Computed values

solid Ta(C5Me5)(C7H7) (C7H7 has SMILES C1=CC=C[CH-]C=C1), molecular crystal, space group Pnma, 4 formula units per primitive cell, an ordered model of a disordered crystal by r²SCAN-D4//rev-vdW-DF2 (remark: the same calculation in rev-vdW-DF2 missed its lab check on differences between like compounds) → magnitude of the static lattice energy (vibrations neglected) 100.5 kJ mol⁻¹, subl. enthalpy (298 K, ΔE_static − 2RT approximation) 95.6 kJ mol⁻¹, D4 dispersion contribution to the static sublimation energy 64.5 kJ mol⁻¹
zinc-blende GaAs [F-43m], Si on As's site next to interstitial H, charge 0, nearly C3v symmetry, local vibrational mode: the 6th highest of 6, shared by the defect's H and Si by r²SCAN → isotopic shift Δν in the harmonic approximation (³⁰Si relative to ²⁸Si at the Si atom of the defect) -1.6 cm-1
amorphous indium gallium zinc oxide with an atomic ratio of In:Ga:Zn = 1:2:1, Ga atom (bonded to 5 O; 2.47 Å from the defect) at interstitial H (charge -1; as a hydroxyl; nearest metals Ga at 2.5 Å, Ga at 2.6 Å, Ga at 2.6 Å, Ga at 2.6 Å and In at 2.6 Å) by r²SCAN (remark: such values missed their lab check; a learned potential made the glass; metals trap two of the electrons, and in HSE06 such forms are almost never as stable as charge +1) → C_Q (e²qQ/h) of ⁷¹Ga -20.7 MHz, electric-field-gradient (EFG) asymmetry η 0.41
an isolated pair of neutral K and Ta atoms, lowest electronic state found, spin-unrestricted by scalar-relativistic r²SCAN → net number of unpaired spins at a separation of 0.7 Å 2, net number of unpaired spins at a separation of 0.8 Å 2, net number of unpaired spins at a separation of 0.9 Å 2, net number of unpaired spins at a separation of 1 Å 0.00, net number of unpaired spins at a separation of 1.1 Å 0.00, net number of unpaired spins at a separation of 1.2 Å 4
initially bare Ge(100), with buckled dimers (p(2×2)), after adsorbing 1.6 HF per nm², 1.28 nm² cell by r²SCAN+rVV10 (remark: this method missed its lab check on level shifts) → shift of the vacuum level from the unmodified surface, relative to the potential deep in the slab 0.53 eV
direct dissociation of CH* to adsorbed C and adsorbed H over Ir(211) by rev-vdW-DF2 (remark: not checked against measurements) → energy change of the surface reaction, each species adsorbed on its own 0.05 eV
gaseous PhCN, name: benzonitrile by CCSD(T)//ωB97X-D3(BJ) (remark: not checked against measurements) → VDE (anion) 0.09 eV
amorphous InGaZnO4 with a low mass density of 5.24 g cm⁻³, O atom (bonded to 3 In and 1 Ga; 2.35 Å from the defect) at an O vacancy (charge +2; the missing O was bonded to 1 In and 2 Ga; nearest metals Ga at 1.9 Å, Ga at 2.2 Å, In at 2.7 Å, Ga at 3.2 Å and Zn at 3.5 Å) by HSE06 on r²SCAN geometries (remark: such values missed their lab check; a learned potential made the glass) → ¹⁷O quadrupole coupling C_Q (eQV_zz/h) 3.55 MHz